Calculated properties

## Mg2AgO6Br (space group #146)
DFT (PBEsol) results
reflectivity at 589 nm: 26.78 %
extinction coefficient κ (λ = 589 nm): 1.016
refractive index n (λ = 193 nm): 0.937
extinction coefficient κ (λ = 193 nm): 1.549

## WNi3AlGa (space group #99)
DFT (PBEsol) results
reflectivity at 589 nm: 49.18 %
refractive index n (λ = 589 nm): 3.253
extinction coefficient κ (λ = 589 nm): 2.742
refractive index n (λ = 193 nm): 1.804
extinction coefficient κ (λ = 193 nm): 2.656

## Fr2PtF5 (space group #123)
DFT (PBEsol) results
remark: doubtful: the k-mesh, or the interpolation on it, may be too coarse
reflectivity at 589 nm: 0.394 %
refractive index n (λ = 589 nm): 0.895
extinction coefficient κ (λ = 589 nm): 0.056

## Sn3Pb5O8 (space group I4mm)
hybrid DFT (HSE06) results
reflectivity at 589 nm: 20.38 %
refractive index n (λ = 589 nm): 2.646
extinction coefficient κ (λ = 589 nm): 0.008
refractive index n (λ = 193 nm): 1.503
extinction coefficient κ (λ = 193 nm): 1.457

## AuCu3 (space group #129)
TM results
reflectivity at 589 nm: 69.36 %
refractive index n (λ = 589 nm): 1.295
extinction coefficient κ (λ = 589 nm): 3.411
refractive index n (λ = 193 nm): 1.284
extinction coefficient κ (λ = 193 nm): 1.503

## B2 TiRu (space group #221)
TPSS results
reflectivity at 589 nm: 60.77 %
refractive index n (λ = 589 nm): 5.618
extinction coefficient κ (λ = 589 nm): 3.672
refractive index n (λ = 193 nm): 0.839
extinction coefficient κ (λ = 193 nm): 2.783

## YPd2Ge2 (space group #139)
DFT (r2SCAN) results
reflectivity at 589 nm: 48.10 %
refractive index n (λ = 589 nm): 1.858
extinction coefficient κ (λ = 589 nm): 2.480
refractive index n (λ = 193 nm): 1.749
extinction coefficient κ (λ = 193 nm): 1.865

## RuAl2 (space group #139)
WC results
reflectivity at 589 nm: 44.62 %
refractive index n (λ = 589 nm): 4.851
extinction coefficient κ (λ = 589 nm): 0.897
refractive index n (λ = 193 nm): 2.206
extinction coefficient κ (λ = 193 nm): 2.936

## MgGa2Te4 (space group #97), at 4 GPa
DFT (PBEsol) results
reflectivity at 589 nm: 48.66 %
refractive index n (λ = 589 nm): 4.749
extinction coefficient κ (λ = 589 nm): 1.987
refractive index n (λ = 193 nm): 1.168
extinction coefficient κ (λ = 193 nm): 2.383

## In2AlSb3 (space group #63)
DFT (PBEsol) results
reflectivity at 589 nm: 74.78 %
refractive index n (λ = 589 nm): 2.916
extinction coefficient κ (λ = 589 nm): 5.559
refractive index n (λ = 193 nm): 0.436
extinction coefficient κ (λ = 193 nm): 2.276

## HfTa2Pt2S10 (space group C2/m), at 4.5 GPa
r²SCAN+D3(BJ) results
reflectivity at 589 nm: 39.48 %
refractive index n (λ = 589 nm): 3.389
extinction coefficient κ (λ = 589 nm): 1.771
refractive index n (λ = 193 nm): 2.103
extinction coefficient κ (λ = 193 nm): 1.681

## Ba2MgSeO6 (space group #225), biaxially strained by -2.4% in the (001) plane
hybrid DFT (HSE06) results
reflectivity at 589 nm: 10.96 %
refractive index n (λ = 589 nm): 1.990
extinction coefficient κ (λ = 589 nm): 0.000
refractive index n (λ = 193 nm): 2.041
extinction coefficient κ (λ = 193 nm): 0.142

## Ni3Tl2Se2 (space group #166)
DFT (r2SCAN) results
reflectivity at 589 nm: 42.74 %
refractive index n (λ = 589 nm): 3.123
extinction coefficient κ (λ = 589 nm): 2.195
refractive index n (λ = 193 nm): 1.572
extinction coefficient κ (λ = 193 nm): 2.229

## tungsten carbide (space group #194)
DFT (r2SCAN) results
reflectivity at 589 nm: 57.00 %
refractive index n (λ = 589 nm): 3.877
extinction coefficient κ (λ = 589 nm): 3.505
refractive index n (λ = 193 nm): 1.942
extinction coefficient κ (λ = 193 nm): 2.107

## Hf4AlC2As (space group #187), cell parameters taken from Hf4SnC2As
rMGGAC results
reflectivity at 589 nm: 46.38 %
refractive index n (λ = 589 nm): 2.963
extinction coefficient κ (λ = 589 nm): 2.529
refractive index n (λ = 193 nm): 1.970
extinction coefficient κ (λ = 193 nm): 1.769

## Y4P3Bi (space group Pm-3m)
DFT (r2SCAN) results
reflectivity at 589 nm: 36.31 %
refractive index n (λ = 589 nm): 3.285
extinction coefficient κ (λ = 589 nm): 1.506
refractive index n (λ = 193 nm): 1.681
extinction coefficient κ (λ = 193 nm): 2.052